Simulation summary

[HISS] K5H4F in C2/m (remark: doubtful): harmonic mean of the directional hole effective masses = 1.967 m0
[DFT (PBEsol)] tetragonal Mg2ZnCdSe4 in I-4: harmonic mean of the directional hole effective masses = 0.351 m0, isotropic shear modulus μ (Hill approximation) = 17.42 GPa, Young's modulus (Voigt–Reuss–Hill average) = 47.05 GPa, elastic stiffness coefficient c11 = 65.88 GPa, elastic stiffness coefficient c12 = 45.12 GPa
[r²SCAN+rVV10] rhombohedral Ge2LaNbO6 in R3 (remark: doubtful): harmonic mean of the directional hole effective masses = 2.066 m0
[MS-PBEl] rhombohedral GaAlS3 in R3c: harmonic mean of the directional hole effective masses = 0.644 m0